Computed values

DFT-r2SCAN run on Ba2SnPbO6 (#225) (remark: doubtful: the cell and its end members may not have kept one structure) finished: formation energy referenced to the Pm-3m phases of BaSnO3 and BaPbO3 = 2.429 meV per atom